Q: What does DFT-PBE give for Ba2Ir (I4/mcm)?
A: The formation enthalpy is -0.01 eV/atom.

Task: estimate the HSE06+D3 result for SnGeO3 (P2_1/c).
Answer: formation enthalpy -1.56 eV/atom

Q: What does DFT-r2SCAN give for ThUPt3Au (P-4m2)?
A: The formation enthalpy is -1.01 eV/atom.

Task: estimate the r2SCAN+rVV10 result for LiZr2Te3 (P6_3/mmc).
Answer: formation enthalpy -1.10 eV/atom

Q: What does DFT-r2SCAN give for Si5O(AsO4)6 (R-3)?
A: The formation enthalpy is -1.93 eV/atom.

Q: What does DFT-r2SCAN give for SrAuPb (F-43m)?
A: The formation enthalpy is -0.61 eV/atom.

Q: What does DFT-r2SCAN give for FeCo2Ni3P3 (Amm2)?
A: The formation enthalpy is -0.46 eV/atom.

Q: What does DFT-r2SCAN give for Ti2CP2 (R-3m)?
A: The formation enthalpy is -0.78 eV/atom.

Q: What does r2SCAN+rVV10 give for W2O3Se5 (Cc)?
A: The formation enthalpy is -0.79 eV/atom.

Task: estimate the r2SCAN+rVV10 result for Rb3Cu3As2 (P6_3mc).
Answer: formation enthalpy -0.29 eV/atom

Task: estimate the r2SCAN+rVV10 result for PbBiTcO7 (P-3).
Answer: formation enthalpy -1.31 eV/atom

Q: What does r2SCAN+rVV10 give for Na2PdCl4 (P21/c)?
A: The formation enthalpy is -1.51 eV/atom.

Q: What does HSE06+D3 give for Al2CO (Pmc2_1)?
A: The formation enthalpy is -1.36 eV/atom.

Task: estimate the r2SCAN+rVV10 result for ordered LaSb0.5P0.5 (R-3m).
Answer: formation enthalpy -1.64 eV/atom

Task: estimate the r2SCAN+D4 result for CuXeI (P4/nmm).
Answer: formation enthalpy -0.14 eV/atom

Q: What does r2SCAN+rVV10 give for Sc2Po3 (R-3m)?
A: The formation enthalpy is -1.06 eV/atom.